Computed values

Compound; Symmetry; Case; Functional; Remark; Result
K₃NaTeSO₈; P3m1, #156; -; PBE+D3(BJ); -; computed band gap 2.8 eV
(110) Sc₂AlN₃ surface; I4/mmm, #139; t_film = 4.4 Å; rev-vdW-DF2; doubtful: it includes the strain energy of another functional's geometry; surface energy 1.4 J/m²
Al₂TeSe; R3m, #160; freestanding sheet, 2L; PBE+D3(BJ); doubtful; ionization potential 5.1 eV
As₃SbSe₃Te₃; -; freestanding sheet; PBEsol; doubtful; ionization potential 5.4 eV